DFT results

| Formula | Case | Functional | Remark | Shortest bond from adsorbate F to surface Ta [Å] |
|---|---|---|---|---|
| atomic F adsorbed on θ-TaN(0001), with a full layer of NH in the places of the next N | coverage 1.12 per nm² | r2SCAN+rVV10 | an idealized termination; at best metastable, as a reacted form is lower in r2SCAN+rVV10; a bond of the surface opens | 1.92 |